## wz-AlN:Ca,Ti with 4.17% Ca and 4.17% Ti as percentages of all cation sites, 0 GPa, Al₄₄Ca₂Ti₂N₄₈ quasirandom supercell, single configuration, one polar domain
HSE results
remark: not checked against measurements
elastic modulus C11: 372 GPa
elastic modulus C12: 141 GPa
elastic modulus C13: 116 GPa
elastic modulus C33: 333 GPa
elastic modulus C44: 113 GPa

## β-Ga₂O₃, (V_O–N_O) defect complex, charge -1, at a 4-fold site of O and a 3-fold site of O, C1 symmetry, local vibrational mode: the only one, mainly a stretch of Ga-N
r²SCAN results
remark: may lie within the host's longitudinal optical band
fraction of the mode's kinetic energy localized on the defect's N atom: 0.73
kinetic energy fraction of the mode localized on an O atom near the defect: 0.14
kinetic energy fraction of the mode localized on a Ga neighbor at 1.86 Å from the defect N: 0.03

## Ge–N bond cleavage in Ge(OH)₃-NHGe(OH)₃ (a cluster model of an oxidized germanium nitride surface) by HF₂⁻ in aqueous solution, 3 additional explicit water molecules, 1 M etchant, associative mechanism
ωB97M-V/SMD//B3LYP-D4 results
remark: this method missed its lab check
ΔG‡ at 25 °C (maximum rise in G from the reactants or any prior minimum): 27.6 kJ mol⁻¹
log10 of the reaction rate per bond in 1/s from the Eyring equation at 25 °C with 1 M etchant: 8.0

## gaseous BiOF, name: fluorooxobismuth
binary-encounter-Bethe (BEB) theory on Hartree-Fock orbitals with an ωB97M-V threshold results
remark: not checked against measurements
electron-impact total ionization cross section (TICS) at 100 eV: 6.37 Å²
electron-impact total ionization cross section (TICS) at 200 eV: 5.33 Å²
electron-impact total ionization cross section (TICS) at 500 eV: 3.27 Å²
electron-impact total ionization cross section (TICS) at 1000 eV: 2.02 Å²